## Ta2Cl in C2/m
PW91 results
formation enthalpy: -0.1 eV per atom

## CdSTe4 in Pmn21
PBEsol results
formation enthalpy: 0.1 eV per atom

## AlB3N4 in C2/m
vdW-DF2 results
formation enthalpy: -1.3 eV per atom

## NiK2As2O7 in P21212
PBE+U results
formation enthalpy: -1.9 eV per atom

## ordered Ge0.0625Si0.9375 in Amm2
PET-OMAD-S (machine-learned potential) results
formation enthalpy: 0.0 eV per atom

## ordered InP0.5As0.5 in I-42d
r2SCAN+D4 results
formation enthalpy: -0.4 eV per atom

## Sr2RuGeO6 in I4/m
MACE-MPA-0 (machine-learned potential) results
formation enthalpy: -2.1 eV per atom

## TaSnS4 in P2/m
r2SCAN+rVV10 results
remark: doubtful: it includes the strain energy of another functional's geometry
formation enthalpy: -0.9 eV per atom

## AgCrS2 in R3m, spins ferromagnetic
PBEsol results
formation enthalpy: -0.5 eV per atom

## Pt3Co3C in Fd-3m
PBE results
formation enthalpy: 0.3 eV per atom

## VSeTe in P-6m2, P-6m2 site ordering, fraction of unlike pairs = 5%
PBE+D3(BJ) results
formation enthalpy: -0.5 eV per atom

## InN (indium nitride) in F-43m
rev-vdW-DF2 results
formation enthalpy: 0.0 eV per atom
experiment: InN (wurtzite, P63mc): formation enthalpy = -17.6 kJ/mol (298 K)

## WTaS4 in P-6m2
PBE results
remark: doubtful: it includes the strain energy of another functional's geometry
formation enthalpy: -1.0 eV per atom

## TaMoSe4 in P-6m2
PBE+D3(BJ) results
formation enthalpy: -0.7 eV per atom

## In3Na3P2 in Pmmm
PBEsol results
formation enthalpy: 0.1 eV per atom

## Cu3VO4 in I-42m
r2SCAN results
formation enthalpy: -1.3 eV per atom

## ordered Ba0.5Ca0.5CdO2 in P4/mmm
MACE-MPA-0 (machine-learned potential) results
formation enthalpy: -1.8 eV per atom

## SnZrHfSe6, 2D sheet
LDA results
remark: doubtful: it includes the strain energy of another functional's geometry
formation enthalpy: -0.9 eV per atom

## ScAlO3 (scandium aluminate) in R3c
MS2 results
remark: doubtful: it includes the strain energy of another functional's geometry
formation enthalpy: -3.5 eV per atom

## Pt2Mn3Cr3 in P-6m2
PBEsol results
formation enthalpy: -0.2 eV per atom

## C40 VSi2 in P6222
vdW-DF-cx results
formation enthalpy: -0.5 eV per atom
experiment: formation enthalpy = -125.52 kJ/mol (298 K)

## Y3AgS3TeSe in P-6
rSCAN results
remark: doubtful: it includes the strain energy of another functional's geometry
formation enthalpy: -1.4 eV per atom

## WVS4 in P-6m2
PBE+D3(BJ) results
formation enthalpy: -1.0 eV per atom

## Sr2ScTaO6 in C2/m
PBE results
formation enthalpy: -3.2 eV per atom